r2SCAN run on AlB2-type hafnium diboride(10-11) surface, d_slab = 14.9 Å finished: mean nearest-neighbour distance = 2.017 Å, vertical distance between the film's topmost and bottommost nuclei = 13.35 Å, closest atom–atom distance = 1.766 Å